Calculated properties

Within r²SCAN, a 2D sheet of HfSSe (P2₁/m) (1-layer) (remark: doubtful: it includes the strain energy of another functional's geometry) is found to have a formation energy of -1.68 eV per atom.